Calculated properties

At the r2SCAN level, Ga$_5$AsSb$_4$ [R3m] (remark: doubtful) shows a density of states within about 0.2 eV of the Fermi level of 0.020 states/eV per atom.
At the PBE level, NaY$_2$ScS$_4$ [C2/m] (uniaxially strained by +3% along [010], zero transverse strain) (remark: doubtful: the average over energy may be far from the value at the Fermi level itself, and can even change the other way) shows a density of states within about 0.2 eV of the Fermi level of 0.370 states/eV per atom.
At the WC level, Zr$_2$VNb$_2$N$_5$ [R3m] (remark: doubtful) shows a density of states within about 0.2 eV of the Fermi level of 0.531 states/eV per atom.
At the PBEsol level, TiRu [Pm-3m] (in the TiFe lattice) shows a density of states within about 0.2 eV of the Fermi level of 0.262 states/eV per atom and a mean Fermi velocity of 7.956 10⁵ m/s.
According to r2SCAN, W$_3$Nb$_3$PtAg [Pmmm] has a density of states within about 0.2 eV of the Fermi level of 0.921 states/eV per atom, a shear modulus (Hill average) of 57.71 GPa, a Young's modulus (Hill average) of 160.0 GPa, a Poisson's ratio (Hill average) of 0.386, a longitudinal speed of sound in a polycrystal of 4.701 km/s and a transverse speed of sound in a polycrystal of 2.023 km/s.
At the PBE level, Au2GePSb [Amm2] shows a density of states within about 0.2 eV of the Fermi level of 0.388 states/eV per atom.
At the LDA (VWN) level, HgSnSe$_2$ [R-3m] shows a density of states within about 0.2 eV of the Fermi level of 0.410 states/eV per atom and a mean Fermi velocity of 6.552 10⁵ m/s.
At the PBEsol level, AgAsSe$_2$ [R-3m] shows a density of states within about 0.2 eV of the Fermi level of 0.167 states/eV per atom and a mean Fermi velocity of 5.280 10⁵ m/s.
At the PBEsol level, In$_2$TeSe [P4/mmm] (remark: doubtful: the k-mesh, or the interpolation on it, may be too coarse) shows a density of states within about 0.2 eV of the Fermi level of 0.495 states/eV per atom and a mean Fermi velocity of 7.043 10⁵ m/s.
At the PBEsol level, LaVO3 [R-3c] (+1.5% shear strain between [11-20] and [1-100]) shows a density of states within about 0.2 eV of the Fermi level of 0.562 states/eV per atom, a spin polarisation near the Fermi level of 94.11 % and a largest spin moment on one atom of 1.713 μB. Measurements on unstrained LaVO3 (phase not stated) find an ordered moment of 1.3 μB (for V, C-type antiferromagnetic phase, approximate).
According to r2SCAN+rVV10, L12 PdAu$_3$ (remark: doubtful) has a density of states within about 0.2 eV of the Fermi level of 0.294 states/eV per atom.
According to WC+SOC, Pd$_5$AuSn$_2$ [Amm2] (at 4 GPa) has a density of states within about 0.2 eV of the Fermi level of 0.362 states/eV per atom.
At the r2SCAN level, Ni$_3$CuIn$_2$ [P-6m2] (at 12 GPa) shows a density of states within about 0.2 eV of the Fermi level of 0.465 states/eV per atom.
At the PBEsol level, AlAg [C2/m] (-0.5% biaxial strain in the (100) plane) shows a density of states within about 0.2 eV of the Fermi level of 0.368 states/eV per atom and a mean Fermi velocity of 9.311 10⁵ m/s.
At the PBEsol level, In$_3$Al$_2$AsSb$_4$ [R3m] (remark: doubtful) shows a density of states within about 0.2 eV of the Fermi level of 0.030 states/eV per atom.
According to PW91, Ni$_2$AuSn [Cmcm] has a density of states within about 0.2 eV of the Fermi level of 0.524 states/eV per atom.